RuCoCl₆, atomically thin sheet / AM05 (remark: doubtful) / vacuum work function 5.8 eV
ordered Sn₀.₄Si₀.₆ (Cm), (001) biaxial strain, ε = -1% / PET-OMat-S (machine-learned potential) / elastic strain energy 1.632 meV/atom / mean in-plane normal stress in the tension-positive convention -1.025 GPa
WC-type NbN / PBEsol / near-Fermi-level density of states (DOS, window half-width ≈ 0.2 eV) 0.118 states/eV per atom / total energy with respect to the NaCl-type structure -167.7 meV/atom
VNbC₂ (P4/mmm) / PBE / θD from the mean sound velocity 829.0 K